Ni3Sb [P63/mmc, no. 194], (0001) in-plane biaxial strain of +1.5% by PBEsol → lowest Γ-point phonon frequency excluding acoustic modes (imaginary reported as negative) 92.14 cm-1
BiTiO3 [Pm-3m, no. 221] by PET-OMat-S (machine-learned potential) → lowest Γ-point phonon frequency excluding acoustic modes (imaginary reported as negative) -86.07 cm-1
ordered AlSe0.5S0.5, free-standing 2D crystal by LDA → lowest Γ-point phonon frequency excluding acoustic modes (imaginary reported as negative) 72.31 cm-1
ordered Zr0.25Ti0.75Si [Pm, no. 6] by PET-OMAD-S (machine-learned potential) → lowest Γ-point phonon frequency excluding acoustic modes (imaginary reported as negative) 133.4 cm-1
In2GeSiO7 [Cm] by MACE-MPA-0 (machine-learned potential) → lowest Γ-point phonon frequency excluding acoustic modes (imaginary reported as negative) 96.09 cm-1
PtNi3GeSi3 [Pm] by SevenNet-l3i5 (machine-learned potential) → lowest Γ-point phonon frequency excluding acoustic modes (imaginary reported as negative) 96.61 cm-1
NiCl2 [R-3m], on the lattice of NiBr2 by vdW-DF-C09 → lowest Γ-point phonon frequency excluding acoustic modes (imaginary reported as negative) 170.9 cm-1
WC-type MoN [P-6m2, no. 187] by PET-OMAD-S (machine-learned potential) → lowest Γ-point phonon frequency excluding acoustic modes (imaginary reported as negative) 483.5 cm-1
Zn3AgSbO6 [R-3c, no. 167] by MACE-MPA-0 (machine-learned potential) → lowest Γ-point phonon frequency excluding acoustic modes (imaginary reported as negative) -86.63 cm-1
Ru2MoTi [P4/mmm, no. 123] by PBEsol → lowest Γ-point phonon frequency excluding acoustic modes (imaginary reported as negative) 133.5 cm-1
ordered AlP0.5As0.5 [R3m, no. 160] by PET-MAD-S 1.6 (machine-learned potential) → lowest Γ-point phonon frequency excluding acoustic modes (imaginary reported as negative) 91.30 cm-1
cubic antiperovskite Na3OCl, (001) in-plane biaxial strain of +2% by r2SCAN → lowest Γ-point phonon frequency excluding acoustic modes (imaginary reported as negative) 61.86 cm-1, one-third of the trace of the high-frequency dielectric tensor 2.651, polarization-averaged long-wavelength refractive index 1.628, ne − no -0.006
WSn3Pb3O12 [R3, no. 146] by PBEsol → lowest Γ-point phonon frequency excluding acoustic modes (imaginary reported as negative) 52.56 cm-1
Ga2SeS, sheet by PBE → lowest Γ-point phonon frequency excluding acoustic modes (imaginary reported as negative) 33.05 cm-1
Nb2LiO5 [Cmmm, no. 65] by PBEsol → lowest Γ-point phonon frequency excluding acoustic modes (imaginary reported as negative) -205.5 cm-1
AlTlSSe [R3m, no. 160], (0001) in-plane biaxial strain of +2.25% by optB88-vdW → lowest Γ-point phonon frequency excluding acoustic modes (imaginary reported as negative) 46.68 cm-1